{"formula": "O-deficient site (V_O) with added H close to the a-ZrO₂/a-Al₂O₃ interface", "case": "d_int = 0.1 Å (in a-Al₂O₃, from interface #1)", "xc": "HISS", "remark": "one site in one model; the defect moves or rebonds away from this site; includes a wider rearrangement of the stack; the same calculation in HSE06 missed its lab check", "E_t − E_v (+1/0), a-ZrO₂ [eV]": 4.92}